Simulation summary

crystal & space group & system & method & remark & result \\
\hline
bare W(110) & - & reaction ZrCp(NMe2)3 → C11H22N3Zr* + H* (by C-H scission; ZrCp(NMe2)3 = (cyclopentadienyl)tris(dimethylamido)zirconium) at a full inhibitor layer of aniline (bound by aniline → C6H6N* + ½ H2; 2.0 per nm²), 1.48 nm² cell & r2SCAN+rVV10 & not checked against measurements; its electronic state is in doubt & activation barrier relative to the adsorbed state 0.58 eV \\
clean Ge(001)-(2×1) surface & - & reaction 2 P (top layer) → P2(g) + a dimer vacancy (desorption of a group V dimer) at the two atoms of one dimer (bare P and bare P), 2.56 nm² cell & HSE06-D3(BJ)//r2SCAN+rVV10 & not checked against measurements; its electronic state is in doubt & reaction energy to the separated products 4.64 eV \\
polar Pca2₁ phase of ZrO2 with 6.25 cat.% Lu and compensating vacancies on 1.56% of O sites & - & (001) film at -2% biaxial strain, one quasi-random Zr30Lu2O63 cell, single domain, axis 1 the long one and 3 along the polarization as counted from fluorite & PBEsol & not checked against measurements; functionals disagree widely & effective d33 of a film clamped by its substrate, along the film normal -1.88 pm/V \\
RuAl(110) (clean surface) & - & F atom (bonded to B, and to Ru of the surface; one of 2 alike) of intact adsorbed BF3, coverage 1.00 per nm² & r2SCAN+rVV10 & - & interatomic distance between bonded F and B atoms 1.38 Å; F–Ru bond length to the surface 2.41 Å; height above the topmost non-hydrogen atom of the adsorbate-free surface 2.5 Å \\
interstitial boron at the commensurate interface between Ti(0001) and silicon-terminated CoSi2(111) & - & one solute atom per 0.86 nm², matched at 7:12 surface cells, rotated by 10.9°, Ti strained by -2.2% and -2.2% & r2SCAN & this method missed its lab check; an idealized interface, with no sites tried inside the Ti; the partner has distorted; the fracture surfaces are metastable; the host has moments that may be an artifact; the interface was relaxed in a higher electronic state; the conductor would break within itself first & Rice-Wang change in work of separation per solute atom, solute on the CoSi2 fracture surface (negative if embrittling) 1.53 eV; solute-induced change in the work of separation per unit area, with the solute left on the CoSi2 fracture surface 0.29 J/m^2 \\
the reaction SiF2I2* → SiFI2* + F* on Si-terminated NbSi2(10-12) & - & - & harmonic transition-state theory on rev-vdW-DF2 & this method missed its lab check on barriers; a lower path, on which other bonds change too, may exist; DFT didn't follow the whole path & base-10 logarithm of the forward reaction rate constant in s⁻¹ at 200 °C 5.0; base-10 logarithm of the forward reaction rate constant in s⁻¹ at 300 °C 6.2; base-10 logarithm of the forward reaction rate constant in s⁻¹ at 400 °C 7.1; lg(k_rev/s⁻¹) at 300 °C, site-normalised, unit coverages -1.1; log10 of the reactive sticking probability at 300 °C -6.3 \\
alpha-Ge & - & Mg_Ge, at the measured lattice, charge -2, atom: Ge with 3 Ge at 2.42 to 2.43 Å and 1 Mg at 2.50 Å, 2.5 Å from the defect & r2SCAN & - & QTAIM atomic charge of Ge in the ground state -0.40 e; Bader charge difference Δq of Ge (defective minus pristine crystal) -0.40 e \\
O-covered Ir(111) (0.25 ML, fcc sites, 2×2) & - & C atom (in C4O4W; bonded to O and W; one of 3 alike) of reacted W(CO)6 (split into C4O4W (on Ir and O) and 2 × CO (on Ir)), coverage 0.98 per nm² & r2SCAN+rVV10 & other products may be lower & interatomic distance between bonded C and O atoms 1.14 Å; interatomic distance between bonded C and W atoms 2.00 Å; height above the topmost non-hydrogen atom of the adsorbate-free surface 2.1 Å \\
NTi2 & P42/mnm & F_i, most stable site, F next to 6 Ti and 2 N & r2SCAN & - & energy quantum of the softest of the three localised fluorine vibrations with the host held fixed 17 meV; F vibrational energy ħω (middle of three modes, frozen host lattice) 30 meV; vibrational quantum hν of F in a rigid host (stiffest of three modes) 63 meV \\
N-covered Cu(111) at a coverage of 9.1 N atoms/nm², starting from the clean surface & - & 0.66 nm² cell & r2SCAN+rVV10 & a rebuilt layer, which a real surface needn't reach; from a provisional projection & ICOHP_avg,before of retained Cu–Cu back bonds for surface Cu that ends up bonded to 2 added N -0.86 eV; ⟨ICOHP⟩ of intact Cu–Cu backbonds, after modification, surface Cu with 2 added N -0.53 eV \\
α-cristobalite SiO2(101) with 4.9 single silanols per nm² & - & band of the bend of OH bonded to Hf and Si (one mode per cell) at the reacting site before the step O-HfCl3* + H2O → O-HfCl2(OH)* + HCl (earlier: HfCl4 binds at O-H and loses Cl as HCl), 1.6 nm² cell & r2SCAN+rVV10 & such values missed their lab check in r2SCAN+rVV10 & ν̃_harm 1136 cm⁻¹; harmonic vibrational frequency upon H-to-D isotopic substitution 870 cm⁻¹ \\
Al substituting for Cu at the (211) twin boundary in θ-CuAl2 & - & 1.36 solute atoms per nm² & r2SCAN + Landauer transport & this method missed its lab check on pure metals' clean boundaries; may include another fault beside the boundary; may not be converged & change in specific resistance relative to the clean grain boundary 0.022 fΩ m²; RA 0.936 fΩ m²; mean electron reflection probability 47.1 %; conductance per area from the Landauer formula 0.5031 ×10¹⁵ S/m² \\
TeZn & F-43m & shifted antiphase boundary (APB) on the (110) plane, after sliding sideways from the ideal structure, repeated every 30 Å & HSE06 on r2SCAN geometries & not checked against measurements & calculated band gap of the unfaulted crystal 2.238 eV \\
O vacancy occupied by two H in amorphous Ga-Zn oxide with Ga:Zn = 1:1 & - & mean over sites & DD-PBE0 & a learned potential made the glass; not checked against measurements & (2+/0) level's depth below the conduction band minimum 0.55 eV; depth of the ε(+2/0) transition level below the CBM, after any downhill hop at each charge 0.66 eV \\
NiAl(110) at zero adsorbate coverage & - & etch step CH3F(g) → CH3 (on 1 Al and 2 Ni) + F (on 1 Al) (CH3F breaking its C-F bond), 0.92 nm² cell & r2SCAN+rVV10 & - & r(F-C) at the TS, bond broken 1.93 Å; lower bound for the TS imaginary mode (magnitude) 526 cm⁻¹ \\
Ge3Ta5 & I4/mcm & r2SCAN structure & PBEsol + Boltzmann transport with a constant mean free path & the same calculation in r2SCAN missed its lab check; the mean Hall coefficient's sign depends on the scattering that is assumed & normal Hall coefficient at 295 K (low field along a, negative for n-type conduction) 0.586 ×10⁻¹⁰ m³/C; 295 K low-field ordinary Hall coefficient (B along c, electrons negative, holes positive) 15.9 ×10⁻¹⁰ m³/C; ordinary RH at 295 K (low-field limit, directional average, negative if electron-like) 5.69 ×10⁻¹⁰ m³/C \\
oxidation by H2O2(aq) combined with H3O⁺ of the gallium-arsenic bond in the Ga(OH)2(H2O)-AsH2 cluster used to model GaAs & - & 3 further explicit waters, etchant at 1 mol/L, its parts already together, multistep oxidation & LC-ωPBE-D3(BJ)/SMD//B3LYP-D4 & this method missed its lab check; the change with temperature is unreliable; B3LYP-D4 and ωB97M-V disagree, so the saddle may be misplaced; the metal has fewer neighbors than in many solids, so may react far more easily than its film; the metal may hold too few waters; ωB97M-V's barriers on metals are below measured ones & log10 k (Eyring, per bond, k in s⁻¹, 80 °C, 1 M preassociated etchant) -7.2 \\
H-covered Si0.75Ge0.25(001)-2×1 & - & reaction H* + H* → H2(g) (recombinative desorption) at neighbouring atoms of two dimers in one row (Si-H and Si-H), 2.41 nm² cell & r2SCAN+rVV10 & not checked against measurements; one random arrangement of the alloy & reaction energy to the separated products 2.33 eV; energy of reaction to the adsorbed products (desorption not included) 2.29 eV; desorption energy of the gaseous product 0.04 eV \\
amorphous In-Ga-Zn oxide (In:Ga:Zn = 4:2:3) & - & random O atom, defect-free & r2SCAN with half a core hole & such values missed their lab check; a learned potential made the glass & 1σ spread of the O K-edge absorption centroid over 32 sites 0.33 eV; O K-edge XAS centroid (528–548 eV, 1 eV broadening, calibrated to the measured ZnO peak, averaged over the 3 O sites bonded to 2 In, 1 Ga and 1 Zn) 538.82 eV; average centre of mass of the K-edge X-ray absorption spectra of the 3 oxygen atoms bound to 2 In and 1 Zn, taken between 528 and 548 eV with 1 eV broadening on an energy axis calibrated to the measured ZnO peak 538.52 eV; average centre of mass of the K-edge X-ray absorption spectra of the 3 oxygen atoms bound to 3 In and 1 Zn, taken between 528 and 548 eV with 1 eV broadening on an energy axis calibrated to the measured ZnO peak 538.53 eV; average centre of mass of the K-edge X-ray absorption spectra of the 4 oxygen atoms bound to 1 In and 2 Ga, taken between 528 and 548 eV with 1 eV broadening on an energy axis calibrated to the measured ZnO peak 538.98 eV; O K-edge XAS centroid (528–548 eV, 1 eV broadening, calibrated to the measured ZnO peak, averaged over the 6 O sites bonded to 1 In, 1 Ga and 1 Zn) 538.80 eV \\
free-standing (101) slab of polar orthorhombic (Pca21) ZrO2 with 4 cation layers & - & polar axis c, with 1 × (F⁻ added on the positive face and O replaced by F on the negative face) per 37 Å² cell & one-shot HSE06 on r2SCAN+rVV10 orbitals and geometries & not checked against measurements & surface energy per unit area (mean of both faces, relative to the crystal and free HF and H2O at 0 K) 0.90 J/m^2; E_form referenced to monoclinic P21/c bulk and free molecular HF and H2O at 0 K 580.2 meV per cation; energy of the uncleaved crystal above the bulk monoclinic phase (space group P21/c) 62.4 meV per cation; E(modified film + released H2O) − E(bare film + consumed HF), per pair of charges added to the faces -3.358 eV; shift in bulk-based ionization potential from the bare-slab value (averaged over both surfaces) 1.17 eV \\
surface step AlH(CH3)2Br* + TiBr3* → Al(CH3)2Br* + TiHBr3* on the aluminum-terminated (110) face of Al3Ti & - & - & RPBE//rev-vdW-DF2 & the program warned about an electronic state; the path may rise further; only an estimate, as no saddle converged; further bonds break past the saddle & energy barrier measured from the isolated adsorbed reactants 0.67 eV \\
NiAs-type BiNi & - & r2SCAN structure & LAK & - & ballistic conductance per unit area across the (0001) plane 0.804 ×10¹⁵ S/m²; ballistic conductance per unit area across the (10-10) plane 0.834 ×10¹⁵ S/m²; ballistic conductance per unit area across the (11-20) plane 0.855 ×10¹⁵ S/m²; ballistic conductance per unit area across the (10-11) plane 0.811 ×10¹⁵ S/m² \\
gas-phase dissociative ionization e⁻ + AlBr3(NCMe) → AlBr3 + MeCN⁺ + 2 e⁻ & - & NCMe: acetonitrile & r2SCAN-D4//ωB97X-D3(BJ) & not checked against measurements & thermochemical reaction threshold ΔE(0 K) 12.91 eV \\
AlAs & F-43m & C on As's site at the intrinsic stacking fault on (111), charge -1 & PBEsol on r2SCAN geometries & not checked against measurements & dopant segregation energy at the site closest to the fault plane, taken from the side of the polar fault with the lower dopant energy, negative values meaning segregation is favored 0.037 eV; minimum segregation energy over sites near the planar fault, for the side of the polar fault on which the defect has the lower energy, negative if bound to the fault 0.015 eV \\